DFT results

When a sheet of TiSnS4 (+2.4% biaxial strain in its plane) is calculated with PBE, the mean nearest-neighbour distance is 2.503 Å, the thickness d from the bottommost to the topmost atom is 2.830 Å, the shortest center-to-vertex distance in the S coordination polyhedron is 2.469 Å and the longest center-to-vertex distance in the S coordination polyhedron is 2.653 Å.